DFT results

| crystal | symmetry | system | method | result |
|---|---|---|---|---|
| Al<sub>4</sub>AgAu<sub>3</sub>La<sub>2</sub> | C222 | - | BEEF-vdW | electronic density of states near the Fermi level (within about 0.4 eV) 0.564 states/eV per atom |
| Pt<sub>3</sub>Ge<sub>2</sub> | Cmcm | - | PBEsol | electronic density of states near the Fermi level (within about 0.4 eV) 0.384 states/eV per atom |
| B20 NiSi | - | - | optB88-vdW | electronic density of states near the Fermi level (within about 0.4 eV) 0.356 states/eV per atom |
| Co3Pd2CuSe8 | R3m | Pt substituting for Pd (4-fold site), 1 in 4 | r2SCAN | electronic density of states near the Fermi level (within about 0.4 eV) 0.415 states/eV per atom |
| Hf<sub>3</sub>Si | I-4 | - | r2SCAN+D3(BJ)-ATM | electronic density of states near the Fermi level (within about 0.4 eV) 0.801 states/eV per atom |
| Cu<sub>5</sub>Rh<sub>4</sub> | I4/mmm | neutral nitrogen interstitial defect, 27-atom cell | MS1 | electronic density of states near the Fermi level (within about 0.4 eV) 0.930 states/eV per atom |
| Pd<sub>3</sub>NiRh<sub>8</sub>Ti<sub>4</sub> | I4/mmm | - | PBEsol | electronic density of states near the Fermi level (within about 0.4 eV) 0.842 states/eV per atom; energy of mixing ΔE<sub>mix</sub> (reference states: TiRh<sub>2</sub>Ni and TiRh<sub>2</sub>Pd, both in space group P4/mmm) 3.128 meV atom⁻¹ |
| Ni<sub>2</sub>InBiO<sub>6</sub> | R3 | magnesium-on-bismuth substitution, 1 in 4 | SCAN+rVV10 | electronic density of states near the Fermi level (within about 0.4 eV) 0.213 states/eV per atom; spin polarization near the Fermi level 54.02 %; net spin magnetisation per cell 7.002 Bohr magnetons; largest local magnetic moment (spin contribution) 1.434 Bohr magnetons |
| Pt4Pd5Ge4 | P-1 | neutral Ge vacancy, 26-atom cell | LDA | electronic density of states near the Fermi level (within about 0.4 eV) 0.439 states/eV per atom |
| CrGa4 | R-3m | Co substituting for Cr, 1 in 5 | r2SCAN+rVV10 | electronic density of states near the Fermi level (within about 0.4 eV) 0.275 states/eV per atom |
| Zr<sub>3</sub>Sc<sub>2</sub>N<sub>4</sub> | P-3m1 | bismuth-on-scandium substitution, 1 in 8 | r2SCAN | electronic density of states near the Fermi level (within about 0.4 eV) 0.337 states/eV per atom |
| ordered W<sub>0.2</sub>Mo<sub>0.8</sub>N | P-6m2 | oxygen-on-nitrogen substitution (site 3 of 3), 1 in 20 | optPBE-vdW | electronic density of states near the Fermi level (within about 0.4 eV) 0.547 states/eV per atom |